Calculations on the ligand transfer F* + TiCl4 → Cl* + TiFCl3, which hands Cl to a top Al atom (originally bonded to 6 F) on α-AlF3(01-12) at its sixfold-coordinated site (in-plane supercell area: 1.92 nm2) with HSE06-D3(BJ)//r2SCAN+rVV10 (remark: not checked against measurements) yield an adsorption energy before reaction (negative if bound) of -1.49 eV, a reaction energy (from the separated reactants to the separated products) of 0.11 eV, a reaction energy (from the separated reactants to the adsorbed products, before desorption) of -1.01 eV and a desorption energy of the gaseous product of 1.12 eV.